{"compound": "ordered In0.375Ga0.625Te0.125Se0.875", "space_group": "Cm", "system": "+1.6% biaxial strain parallel to (100)", "method": "PBE+D3(BJ)", "strain energy [meV atom⁻¹]": 3.465, "mean biaxial stress (tension positive) [GPa]": 1.338}
{"compound": "In5N2P3", "space_group": "Imm2", "system": "uniaxial strain ∥ [100]: -2.25%", "method": "vdW-DF-cx", "strain energy [meV atom⁻¹]": 3.346, "uniaxial stress (+ tensile, − compressive) [GPa]": -2.235}
{"compound": "anatase TiO2", "space_group": "I41/amd", "system": "-1.5% uniaxial strain along [001]", "method": "PET-OMat-S (machine-learned potential)", "strain energy [meV atom⁻¹]": 0.946, "uniaxial stress (+ tensile, − compressive) [GPa]": -1.714}
{"compound": "K2BiSbO6", "space_group": "R3", "system": "-1.5% biaxial strain parallel to (10-10)", "method": "MACE-MPA-0 (machine-learned potential)", "strain energy [meV atom⁻¹]": 2.481, "mean biaxial stress (tension positive) [GPa]": -1.597}
{"compound": "MgTiNi2Bi2", "space_group": "R3m", "system": "+2% biaxial (0001) strain at constant perpendicular cell length", "method": "DFT (PBEsol)", "strain energy [meV atom⁻¹]": 9.804, "mean biaxial stress (tension positive) [GPa]": 4.159}
{"compound": "In2TeSe", "space_group": "P-6m2", "system": "+4.5% biaxial strain in the (0001) plane", "method": "rev-vdW-DF2", "strain energy [meV atom⁻¹]": 23.40, "mean biaxial stress (tension positive) [GPa]": 2.336}
{"compound": "BaTiO3", "space_group": "Amm2", "system": "-2.4% biaxial strain in the (001) plane, other dimensions held", "method": "DFT (PBE)", "strain energy [meV atom⁻¹]": 17.04, "mean biaxial stress (tension positive) [GPa]": -8.975}
{"compound": "MnFeAs", "space_group": "P-62m", "system": "+3% biaxial (10-10) strain at constant perpendicular cell length", "method": "PET-OMat-S (machine-learned potential)", "strain energy [meV atom⁻¹]": 22.94, "mean biaxial stress (tension positive) [GPa]": 8.614}